Calculated properties

According to a mean-field microkinetic model on r²SCAN+rVV10//rev-vdW-DF2 (worse than guessing on published processes), the Ir(CH₂CHCH₂)(CO)₃/CH₃OH thermal ALD process for Ir on Ir(211) (doses: 10 Pa for 2 s then 100 Pa for 10 s, with 5 s purges) (remark: this model missed its lab check; every site acts as a step edge in the model; the precursor already loosens a ligand as it lands; the model has no sink for the precursor's carbon, so any that stays limits growth; self-limited growth, with solid C favoured; not yet steady; growth that counts as self-limited may still rise with the dose) has a net number of Ir atoms deposited per unit area per cycle at 100 °C of 7.1 atoms/nm².